DFT results

Task: estimate the PBEsol+D3 result for triclinic C6H4S4 (P-1, No. 2) (1.5 GPa).
Answer: hole effective mass (harmonic mean over directions) 2.330 m_0

Task: estimate the PBEsol result for monoclinic Zn2Pb2GeO8 (C2/m, No. 12) (at the lattice parameters of Zn2Sn2GeO8) (remark: doubtful).
Answer: hole effective mass (harmonic mean over directions) 4.402 m_0

Q: What does LDA give for trigonal ordered SnS0.2Se1.8 (P3m1, No. 156)?
A: The hole effective mass (harmonic mean over directions) is 0.483 m_0.

Task: estimate the HSE06+D3 result for rhombohedral C4Cl3CoO4Si (R3, No. 146) (3 GPa) (remark: doubtful).
Answer: hole effective mass (harmonic mean over directions) 7.799 m_0

Q: What does rev-vdW-DF2 give for AgC4N3 (Ima2) (+0.8% biaxial strain in the (010) plane)?
A: The hole effective mass (harmonic mean over directions) is 3.341 m_0, the strain energy is 0.438 meV per atom and the mean biaxial stress (tension positive) is 0.616 GPa.

Task: estimate the r2SCAN+D4 result for tetragonal Yb4Sb2O (I4/mmm, No. 139) (remark: 4f levels left out).
Answer: hole effective mass (harmonic mean over directions) 0.234 m_0 and median optical transition energy E_med 3.981 eV

Q: What does PBEsol give for orthorhombic ZnTe (Pnma, No. 62)?
A: The hole effective mass (harmonic mean over directions) is 0.279 m_0.
Experiment gives ZnTe (phase not stated) a hole mass of 0.6 m_e (directional geometric average mass).

Q: What does r2SCAN+rVV10 give for monoclinic SrSi4O9 (C2, No. 5) (remark: doubtful)?
A: The hole effective mass (harmonic mean over directions) is 2.211 m_0.

Task: estimate the mTASK result for monoclinic ScSb3Se4Te2 (Cm, No. 8).
Answer: hole effective mass (harmonic mean over directions) 0.666 m_0

Q: What does PBEsol give for monoclinic PbGe7SeTe7 (Cm, No. 8) (remark: doubtful: the gap is so narrow that the bands may be inverted)?
A: The hole effective mass (harmonic mean over directions) is 0.124 m_0.

Q: What does PBEsol give for orthorhombic YLuO3 (Pnma, No. 62) (+3% (100) biaxial strain)?
A: The hole effective mass (harmonic mean over directions) is 0.975 m_0, the strain energy is 17.83 meV per atom and the mean biaxial stress (tension positive) is 7.182 GPa.

Task: estimate the r2SCAN result for orthorhombic MgHg4Zn2Te7 (Imm2, No. 44).
Answer: hole effective mass (harmonic mean over directions) 0.107 m_0